DFT results

HSE06 on r²SCAN geometries gives thallium-doped 4H-SiC (P6_3mc) containing 1.3×10²¹ cm⁻³ of substitutional Tl_Si (2.78% of that sublattice) (periodic array of neutral dopants, site beside 4 C (hexagonal), at the undoped r2SCAN lattice, site symmetry 3m, no spin-orbit coupling) (remark: not checked against measurements; another form is close in energy, and other methods may prefer it; one dopant per cell can't show mixed charge states) a no. of free carriers per dopant (host conduction or valence band) of 0.00.
ωB97X-D3(BJ) gives the gas-phase protolysis Ni(EtCp)2 + HCl → Ni(EtCp)Cl + EtCpH (EtCpH: 1-ethylcyclopentadiene) a r_Ni–Cl (new bond in product 1) of 2.11 Å, a first-product Mayer bond order for the newly created Ni–Cl bond of 0.99, a Hirshfeld charge of Ni in the first product of 0.25 e, a distance between the newly bonded H and C atoms in the second product of 1.11 Å and a Mayer's bond order for the new hydrogen-carbon bond in the second-listed product of 0.92.
r²SCAN+rVV10 predicts that the removal of one surface atom as W(g) on initially clean W(110) after adsorption of 7.1 S atoms per nm² (0.85 nm² cell) (remark: not checked against measurements; an upper bound) has a ΔE_removal at the most favorable site found, with any ligands drawn from the surface of 9.17 eV.
transition-state theory with Eckart tunneling on r²SCAN-D4//ωB97X-D3(BJ) predicts that the gas-phase silylation reaction NbI₅ + SiHCl₃ → Nb(SiCl₃)I₄ + HI (remark: not checked against measurements) has a log10 rate constant (cm3 molecule-1 s-1, 100 °C, high-P limit) of -31.1, a log10 rate constant (cm3 molecule-1 s-1, 200 °C, high-P limit) of -28.0, a log10 rate constant (cm3 molecule-1 s-1, 300 °C, high-P limit) of -25.9 and a log10 rate constant (cm3 molecule-1 s-1, 400 °C, high-P limit) of -24.5.
rev-vdW-DF2 predicts that AbC/BcA-stacked ZrSSe over SnSe₂ (Se, Zr and S planes from the bottom up) (sites lettered from the bottom, anions in capitals, strained to a common lattice) (remark: not checked against measurements) has a valence-band maximum (VBM) vs. vacuum above the slab of -5.863 eV and a conduction-band minimum (CBM) measured from the upper-surface vacuum level of -5.363 eV.
DD-PBE0 on HSE06 geometries gives Hg at the Mg position in rock-salt MgO (charge +1, spin 1/2, about D4h symmetry, nucleus: Hg with 6 O at 2.17 to 2.29 Å, part of the defect and with the most spin) a Voronoi spin population of the atom of 0.237 electrons.
DD-PBE0 on HSE06 geometries gives In on Hf's site next to Ta on Hf's site in monoclinic HfO2 in P21/c (charge -1, spin 1/2, about C1 symmetry, nucleus: O with 1 Hf at 2.01 Å, 1 Ta at 2.01 Å and 1 In at 2.24 Å, 2.01 Å from the atom with the most spin) (remark: the sign means little, as η is near 1) a ¹⁷O C_Q of 1.41 MHz.
ωB97M-V//r²SCAN+rVV10 predicts that the etch reaction CaF2(s) + PMe3(g) → CaF2(PMe3)(g) of CaF₂ bulk in Fm-3m (remark: only r2SCAN+rVV10 has a lab check's verdict) has an energy change of the overall reaction per etched atom of 3.76 eV.
optB86b-vdW on r²SCAN geometries predicts that La diffusing by the vacancy mechanism in cubic NiAl intermetallic in Pm3̄m (on Al's site, paired with a vacancy of Al) (remark: not checked against measurements; the host rearranges differently round the pair and the lone vacancy) has an impurity–vacancy binding energy (positive if attractive) of 1.76 eV.
r²SCAN+rVV10 predicts that Li at an interstitial site in rhombohedral Bi₂Se₃ has a Bader charge on Li for defect charge state q = +1 of 0.89 e.
r²SCAN+rVV10//rev-vdW-DF2 predicts that the net deposition reaction Mo(C₆H₆)₂ (g) + 2 SiH₃N(CH₃)₂ (g) -> MoSi₂ (s) + 2 C₆H₆ (g) + 2 CH₃NCH₂ (g) + 4 H₂ (g) (remark: this method missed its lab check, putting depositions too far uphill) has an electronic energy change of the reaction, ΔE of -0.02 eV, a free energy change of the reaction at 200 °C, 1 bar of each gas of -3.48 eV, a free energy change of the reaction at 300 °C, 1 bar of each gas of -4.10 eV and a free energy change of the reaction at 400 °C, 1 bar of each gas of -4.73 eV.
DD-r²SCAN predicts that a substitutional N impurity complexed with a substitutional Sn impurity in alpha-Ge (net spin 1 μB at charge 0 and 0 μB at charge -1) (remark: the carrier changes its orbital on the way; one vibration describes it poorly; from an extrapolated curve; such barriers missed their lab check, and real ones can be far lower) has a classical hole-capture energy barrier from the crossing of the configuration-coordinate curves, initial charge -1 of 0.01 eV.
r²SCAN on HSE06 geometries gives Al on Zr's site next to Cl on O's site in monoclinic ZrO2 in P21/c (charge +1, spin 1/2, on the O site with 3 Zr at a mean 2.09 Å, about C1 symmetry, nucleus: Al with 5 O at 1.81 to 2.04 Å and 1 Cl at 2.31 Å, part of the defect, 3.16 Å from the atom with the most spin) (remark: this charge is never the stable one) an aluminum-27 nuclear quadrupole coupling eQV_zz/h of -4.01 MHz and a Voronoi spin population of the atom of -0.001 electrons.
PBEsol gives the band of the N-H stretch of hydrogen-bonded NH bonded to two Si (one mode per cell) at the reacting site after the step O-H* + HfCl4 → O-HfCl3* + HCl on β-Si3N4(0001) with 6.0 OH and 6.0 NH per nm² (1.5 nm² cell) (remark: not checked against measurements; the product may have lower forms; rough, from few k-points) an in-plane infrared intensity I_x + I_y per cell of 190 km/mol.
RPBE on rescaled rev-vdW-DF2 geometries gives Ta substituted for one N atom 2.4 Å below the N-terminated ε-TaN(101̄1) surface (Ta relaxes off the site) (remark: the same calculation in rev-vdW-DF2 missed its lab check on pure metals; metastable, as a structure with a displaced host atom lies over 1 eV lower; reference state: metastable, as a structure with a displaced host atom lies over 1 eV lower) a seg. energy (ref. like site at depth 4.8 Å, negative favors this site) of -2.25 eV.
PBEsol predicts that Si-doped tetragonal Hf₀.₇₅Zr₀.₂₅O₂ (P42/nmc) with 3.12% of the cation sites substituted (stress-free, one quasi-random Hf23Zr8SiO64 cell) (remark: not checked against measurements) has a smallest of the three pseudocubic lattice parameters of 5.044 Å, a b_pc (a_pc ≤ b_pc ≤ c_pc) of 5.044 Å and a longest pseudocubic axis of 5.167 Å.